Calculated properties

RhYP in No. 189 by vdW-DF-cx (remark: doubtful: it includes the strain energy of another functional's geometry) -> formation energy per atom -1.3 eV atom⁻¹